Simulation summary

Calculations on Ca2CrNbO6 in P2_1/c, #14 with HSE12 (remark: not the ground state) yield a largest atomic spin magnetic moment of 2.591 Bohr magnetons.

With hybrid DFT (HSE06), we obtain for TbAu2Si2 in I4/mmm a DOS within ~0.2 eV of E_F of 0.922 states/eV per atom, a spin polarization near the Fermi level of -76.54 % and a largest atomic spin magnetic moment of 5.827 Bohr magnetons. In the lab, it shows an ordered moment of 8.7 μB (for Tb).